TeSe₂ (space group #166), +3% biaxial strain in the (0001) plane | CHGNet 0.3.0+D3(BJ) (machine-learned potential) (remark: doubtful: it relaxed to a cell whose proportions differ from the given one's by over 8%) | E_strained − E_unstrained 3.180 meV atom⁻¹ | average in-plane stress (σxx + σyy)/2 (tensile > 0) 0.664 GPa
PbSnSSe (space group #166), -2% biaxial strain in the (0001) plane | HSE06 | E_strained − E_unstrained 6.213 meV atom⁻¹ | average in-plane stress (σxx + σyy)/2 (tensile > 0) -1.826 GPa
Ti₂CSi MAX phase, +1% biaxial strain in the (0001) plane | PET-MAD-S 1.6 (machine-learned potential) | E_strained − E_unstrained 1.945 meV atom⁻¹ | average in-plane stress (σxx + σyy)/2 (tensile > 0) 2.411 GPa
KTlS₃ (space group #36), +1.12% shear strain between [001] and [010] | r2SCAN+D4+SOC | E_strained − E_unstrained 0.094 meV atom⁻¹ | τ 0.102 GPa
Al₃PSb₂ (space group #156), -0.8% uniaxial strain along [0001] | PET-OMAD-S (machine-learned potential) | E_strained − E_unstrained 0.550 meV atom⁻¹ | uniaxial tensile stress (negative in compression) -0.834 GPa
HfSeH2 (space group R3m), -2.25% biaxial strain in the (0001) plane, other dimensions held | r²SCAN | E_strained − E_unstrained 12.51 meV atom⁻¹ | average in-plane stress (σxx + σyy)/2 (tensile > 0) -7.832 GPa
C15 ZrCo₂ (space group #227), -1.6% uniaxial strain along [001] | SevenNet-0 (machine-learned potential) | E_strained − E_unstrained 1.186 meV atom⁻¹ | uniaxial tensile stress (negative in compression) -1.738 GPa
ZnHfN₂ (space group #156), +1.5% uniaxial strain along [0001] | PBEsol | E_strained − E_unstrained 2.487 meV atom⁻¹ | uniaxial tensile stress (negative in compression) 4.981 GPa
Ga₂S₂Te (space group #109), +1.5% uniaxial strain along [100] | PBEsol | E_strained − E_unstrained 0.927 meV atom⁻¹ | uniaxial tensile stress (negative in compression) 0.784 GPa
orthorhombic KNbO₃, +1.12% shear strain between [001] and [100] | vdW-DF3-opt2 | E_strained − E_unstrained 0.322 meV atom⁻¹ | τ 0.862 GPa
HgZn₃SeTe₃ (space group #25), +1.12% shear strain between [100] and [010] | PBEsol | E_strained − E_unstrained 0.149 meV atom⁻¹ | τ 0.153 GPa
Sn2Si3Ge5 (space group R3m), +0.75% shear strain between [0001] and [1-100] | LDA | E_strained − E_unstrained 0.174 meV atom⁻¹ | τ 0.326 GPa
PbTe (space group #194), +2.4% biaxial strain in the (11-20) plane | PBEsol | E_strained − E_unstrained 7.997 meV atom⁻¹ | average in-plane stress (σxx + σyy)/2 (tensile > 0) 1.594 GPa
AlB₂P₂As (space group #119), +2% biaxial strain in the (001) plane, other dimensions held | PBEsol | E_strained − E_unstrained 10.11 meV atom⁻¹ | average in-plane stress (σxx + σyy)/2 (tensile > 0) 5.237 GPa
trigonal Se, +1.5% uniaxial strain along [1-100], other dimensions held | rVV10 (remark: doubtful: it relaxed to a cell whose proportions differ from the given one's by over 8%) | E_strained − E_unstrained 0.576 meV atom⁻¹ | uniaxial tensile stress (negative in compression) 0.447 GPa
Be2ZnHgS4 (space group P-42m), +1% biaxial strain in the (001) plane, other dimensions held | LDA | E_strained − E_unstrained 1.754 meV atom⁻¹ | average in-plane stress (σxx + σyy)/2 (tensile > 0) 1.801 GPa